First-principles data

Within r²SCAN, Sc4In3 (R-3, No. 148) is found to have a DOS at the Fermi level of 0.81 per eV per atom. NbFe6Al6 (Immm, No. 71) was studied in r²SCAN, where its DOS at the Fermi level equals 0.59 per eV per atom. Within r²SCAN, NdCoSi (P4/nmm, No. 129) is found to have a DOS at the Fermi level of 0.32 per eV per atom. Within r²SCAN, Ca2Pd6P (C2/m, No. 12) is found to have a DOS at the Fermi level of 0.35 per eV per atom. Within r²SCAN, Fe3Ni4Pt4 (Immm) is found to have a DOS at the Fermi level of 0.74 per eV per atom. Within r²SCAN, K3Cu8Te2S4 (C2/m) is found to have a DOS at the Fermi level of 0.27 per eV per atom. Within r²SCAN, NiRhPtGe (Fmmm) is found to have a DOS at the Fermi level of 0.47 per eV per atom. Ba2TlIn (Amm2, No. 38) was studied in r²SCAN, where its DOS at the Fermi level equals 0.26 per eV per atom. Within r²SCAN, Ru2Zn6Ge (C2/m, No. 12) is found to have a DOS at the Fermi level of 0.39 per eV per atom. Within r2SCAN+rVV10, Cs3Ce3SnS8 (R-3m) is found to have a DOS at the Fermi level of 0.81 per eV per atom. Within r²SCAN, CuAu4Al (Cmmm, No. 65) is found to have a DOS at the Fermi level of 0.30 per eV per atom. Within r²SCAN, La2Ni3Ga (P63/mmc, No. 194) is found to have a DOS at the Fermi level of 0.80 per eV per atom. Within r²SCAN, TiCuIn (P63/mmc, No. 194) is found to have a DOS at the Fermi level of 0.71 per eV per atom. Ta2AuAl3 (P63/mmc, No. 194) was studied in r²SCAN, where its DOS at the Fermi level equals 0.21 per eV per atom. Within r²SCAN, Ti4SnPN2 (P-6m2) is found to have a DOS at the Fermi level of 0.53 per eV per atom. Cr4RhIr (F-43m, No. 216) was studied in r²SCAN, where its DOS at the Fermi level equals 0.54 per eV per atom. Within r²SCAN, BaIrPdGa2 (P4/nmm, No. 129) is found to have a DOS at the Fermi level of 0.53 per eV per atom. Within r2SCAN+rVV10, Ba3IrPt (R-3m, No. 166) is found to have a DOS at the Fermi level of 0.52 per eV per atom. Zr2NiN (Cmcm, No. 63) was studied in r²SCAN, where its DOS at the Fermi level equals 0.67 per eV per atom. Within r²SCAN, YMg5 (P-62m, No. 189) is found to have a DOS at the Fermi level of 0.50 per eV per atom. TiPd8Zn2 (Immm) was studied in r²SCAN, where its DOS at the Fermi level equals 0.36 per eV per atom. Within r²SCAN, rubidium sesquioxide (Rb4(O2)3) (Fdd2, No. 43) is found to have a DOS at the Fermi level of 0.41 per eV per atom. Within r2SCAN+rVV10, Tl3NpSn2S6 (C2/m, No. 12) is found to have a DOS at the Fermi level of 0.40 per eV per atom. Pt2CoGe (Fmmm, No. 69) was studied in r²SCAN, where its DOS at the Fermi level equals 0.22 per eV per atom. Within r²SCAN, YbPt4Hg (F-43m) is found to have a DOS at the Fermi level of 1.10 per eV per atom. Within r²SCAN, Ir2AgSn4 (R-3m, No. 166) is found to have a DOS at the Fermi level of 0.40 per eV per atom. Within r²SCAN, VPdAu6 (P4/mmm, No. 123) is found to have a DOS at the Fermi level of 0.58 per eV per atom. Within r²SCAN, Y3In (Pm-3m) is found to have a DOS at the Fermi level of 0.69 per eV per atom. Mg2Ag2Au (C2/m, No. 12) was studied in r²SCAN, where its DOS at the Fermi level equals 0.27 per eV per atom. Within r²SCAN, YNbSi (I4/mmm, No. 139) is found to have a DOS at the Fermi level of 0.63 per eV per atom. MgNiIr2B (P4/mmm, No. 123) was studied in r²SCAN, where its DOS at the Fermi level equals 0.29 per eV per atom. Within r²SCAN, Sr3Al2ZrO9 (P-3m1, No. 164) is found to have a DOS at the Fermi level of 0.31 per eV per atom.